## Mg2In2Te5 in C2
r2SCAN meta-GGA results
magnetic moment: 0.0 μB/atom

## ZnGe3Nb2O9 in Cm
r2SCAN meta-GGA results
magnetic moment: 0.0 μB/atom

## zinc gold aluminum sulfide Zn2AuAlS4 in I-42m, no. 121
GGA-PBEsol results
magnetic moment: 0.0 μB/atom

## CsCl-type IrGa in Pm-3m, no. 221
r2SCAN meta-GGA results
magnetic moment: 0.0 μB/atom

## intermetallic NaEuHg6 in P-6m2, no. 187
r2SCAN meta-GGA results
magnetic moment: 0.9 μB/atom

## Mg26HgSe27 in Fm-3m
HSE06 hybrid DFT results
magnetic moment: 0.0 μB/atom

## Sc4PS2 in Cmcm, no. 63
r²SCAN+rVV10 results
magnetic moment: 0.0 μB/atom

## bismuth scandium telluride BiSc3Te2 in Immm, no. 71
GGA-PBEsol results
magnetic moment: 0.0 μB/atom

## WMnPt6 in P4/mmm
r2SCAN meta-GGA results
magnetic moment: 0.5 μB/atom

## calcium niobium oxide CaNbO4 in P-1, no. 2
HSE06 hybrid DFT results
magnetic moment: 0.0 μB/atom

## half-Heusler TaRuSb
r²SCANh results
magnetic moment: 0.0 μB/atom

## calcium titanium oxide CaTiO3 in R3c, no. 161
r2SCAN meta-GGA results
magnetic moment: 0.0 μB/atom

## HfRuGe2 in Pbam
GGA-PBEsol results
magnetic moment: 0.0 μB/atom

## barium magnesium manganese fluoride Ba2Mg2MnF10 in C2/m, no. 12
r²SCAN+U results
remark: the magnetic order is undecided
magnetic moment: 0.3 μB/atom

## hafnium germanide HfGe in Pnma, no. 62
GGA-PBEsol results
magnetic moment: 0.0 μB/atom

## α-Hg
r²SCAN+rVV10 results
magnetic moment: 0.0 μB/atom